First-principles data

With DFT-HSE06, we obtain for C$_{5}$H$_{16}$NO$_{5}$P (P$\bar{1}$, #2) a calculated min. direct gap of 7.13 eV and a calculated E$_{g}$ (with SOC) of 7.13 eV.
With DFT-r2SCAN, we obtain for InNbTeO$_{5}$(TeO$_{3}$) (Pca2$_{1}$, #29) an electron effective mass m$_{e}$* along the c direction of 0.55 m0 and an electron effective mass m$_{e}$* along the a direction of 0.96 m0.
Calculations on C$_{15}$H$_{12}$N$_{2}$O$_{4}$ (P$\bar{1}$, #2) with r²SCAN+rVV10 yield a ΔE(VB1–VB2) of 0.05 eV.
With DFT-r2SCAN, we obtain for SrLaAgAu (Amm2, #38) an average volume per atom of 29.0 Å3/atom.
With r²SCAN+rVV10 shifted to the HSE06 gap, we obtain for C$_{16}$H$_{20}$Gd$_{2}$O$_{20}$S$_{2}$ (P$\bar{1}$, #2) a principal refractive index at 589 nm (axis close to the bc-plane normal) of 1.62, a n (λ = 589 nm, E at 47° to c) of 1.79 and a real part of the refractive index at 589 nm with the electric field 28° off the b axis of 1.81.
Calculations on RbGa$_{2}$Bi$_{2}$ (I4/mmm, #139) with r²SCAN+rVV10 yield a reflectivity at 450 nm of 43 %, a reflectivity at 550 nm of 41 %, a reflectivity at 633 nm of 43 % and a reflectivity at 650 nm of 44 %.
Calculations on La$_{2}$RuIr$_{3}$Si$_{4}$ (P$\bar{4}$m2, #115) with DFT-r2SCAN yield an average net Bader charge per La atom of 1.62 e, an average net Bader charge per Ru atom of -0.79 e, an average net Bader charge per Ir atom of -1.82 e and an average net Bader charge per Si atom of 0.75 e.
Calculations on tetragonal SmFe2Ge2 (samarium iron germanide) (I4/mmm) with DFT-r2SCAN yield an enthalpy of formation of -0.48 eV per atom.
Calculations on LaZn$_{5}$Al$_{7}$ (Imm2, #44) with DFT-r2SCAN yield a calculated band-gap energy of 0.00 eV.
With r²SCAN+rVV10, we obtain for Sn$_{3}$SbAs$_{2}$ (Fmm2, #42) an ε$_{1}$ at 633 nm of 1.4 and an optical dielectric constant (imaginary part, 633 nm) of 36.
Calculations on Y$_{5}$InSn$_{2}$ (I4/mcm, #140) with DFT-r2SCAN yield an Y 4d orbital occupancy per atom of 1.9, a mean energy of the filled yttrium 4d states measured from the Fermi level of -1.58 eV, an In 5s orbital occupancy per atom of 1.2, a mean energy of the filled indium 5s states measured from the Fermi level of -5.56 eV, an In 5p orbital occupancy per atom of 2.8 and a mean energy of the filled indium 5p states measured from the Fermi level of -1.40 eV.
Calculations on Na$_{2}$PaIrO$_{6}$ (C2/m, #12) with DFT-r2SCAN yield a ρλ figure of merit along the worst transport axis of 632 ×10⁻¹⁶ Ω m².
Calculations on V$_{6}$WMo$_{5}$ (Immm, #71) with DFT-r2SCAN yield a reflectivity at 450 nm of 56 %, a reflectivity at 550 nm of 59 %, a reflectivity at 633 nm of 59 % and a reflectivity at 650 nm of 59 %.
Calculations on Pt$_{6}$In$_{2}$B (Fm$\bar{3}$m, #225) with DFT-r2SCAN yield an interband ε$_{2}$ at 3 eV of 10 and an interband ε$_{2}$ at 5 eV of 6.7.
Calculations on CaMnRuO$_{6}$ (P312, #149) with r²SCAN+U yield a DOS at E$_{F}$ of 0.50 per eV per atom.
With r²SCAN+rVV10, we obtain for Na$_{2}$AgPaBr$_{8}$ (P2/m, #10) a mean Na Bader volume of 9.9 Å3, a mean Ag Bader volume of 22.6 Å3, a mean Pa Bader volume of 19.0 Å3 and a mean Br Bader volume of 39.7 Å3.
With DFT-r2SCAN, we obtain for Mg2AlB6 (Pbam) an average volume per atom of 9.3 Å3/atom.
Calculations on Hf$_{2}$ZnGe (P2$_{1}$/m, #11) with DFT-r2SCAN yield an interband ε$_{2}$ at 3 eV of 12 and an interband ε$_{2}$ at 5 eV of 9.8.
With DFT-r2SCAN, we obtain for HfMn$_{2}$SiC (Cmcm, #63) a d$_{NN}$(Mn–C) of 1.82 Å, a d$_{NN}$(Mn–Si) of 2.31 Å and a d$_{NN}$(Hf–C) of 2.45 Å.
Calculations on Ni5CuAl6 (Cmmm) with DFT-r2SCAN yield an elastic tensor component C$_{44}$ of 130 GPa, an elastic tensor component C$_{55}$ of 131 GPa and an elastic tensor component C$_{66}$ of 41.7 GPa.
Calculations on orthorhombic intermetallic LaMgPdZn2 (Imm2) with DFT-r2SCAN yield an enthalpy of formation of -0.49 eV per atom.
With r²SCAN+rVV10, we obtain for KPb$_{2}$SbCl$_{8}$ (P2/m, #10) a hole mass 9° off [101] of 0.56 m0, a hole mass 10° off [10$\bar{1}$] of 1.1 m0 and a hole effective mass along the b axis of 1.3 m0.
Calculations on Cu$_{2}$CrSe$_{4}$ (I$\bar{4}$2m, #121) with DFT-HSE06 yield a calculated min. direct gap of 1.04 eV and a calculated E$_{g}$ (with SOC) of 0.86 eV.
With DFT-r2SCAN, we obtain for TaRhPd2 (P4/mmm) a CIE L* of 83, a CIELAB a* (+ red, − green) of -1, a b* value of 0.00 and a CIELAB chroma C* of 1.